{"compound": "Ir", "space_group": "Fm-3m", "system": "free-standing 0.68 nm thick (110) film, 5 atomic layers, 300 K, current along [001]", "method": "PBEsol + non-self-consistent spin-orbit coupling on rescaled r²SCAN geometries", "remark": "not checked against measurements; functionals differ widely on its moments", "width-normalised Sharvin conductance GSh/W [G₀/nm]": 9.41, "ballistic electrical conductance divided by cross-section area [×10¹⁵ S/m²]": 1.08, "ballistic conductance per unit area relative to bulk": 0.552, "conductivity normalised by its bulk value at the same constant τ": 0.259}
{"compound": "molybdenum monophosphide", "space_group": "P-6m2", "system": "free-standing (0001) nanofilm (thickness 1.11 nm), 7 atomic layers thick, Mo-terminated top and bottom, top side covered with 5.5 ordered H adatoms per nm², current in the [11-20] direction at 300 K", "method": "PBEsol + non-self-consistent spin-orbit coupling on rescaled r²SCAN geometries", "remark": "not checked against measurements", "ballistic electrical conductance per unit width with a rigid -0.2 eV shift of the Fermi level [G₀/nm]": 9.40, "ballistic electrical conductance per unit width with a rigid -0.1 eV shift of the Fermi level [G₀/nm]": 9.70, "ballistic electrical conductance per unit width with a rigid +0.1 eV shift of the Fermi level [G₀/nm]": 8.13, "ballistic electrical conductance per unit width with a rigid +0.2 eV shift of the Fermi level [G₀/nm]": 7.03}
{"compound": "elemental rhodium", "space_group": "Fm-3m", "system": "free-standing (111) nanofilm (thickness 0.66 nm), [1-21] transport, 3 ML slab, 300 K", "method": "RPBE on rescaled r²SCAN geometries", "remark": "not checked against measurements", "width-normalised Sharvin conductance GSh/W [G₀/nm]": 17.0, "ballistic electrical conductance divided by cross-section area [×10¹⁵ S/m²]": 1.98, "ballistic conductance per unit area relative to bulk": 0.877, "conductivity normalised by its bulk value at the same constant τ": 0.676}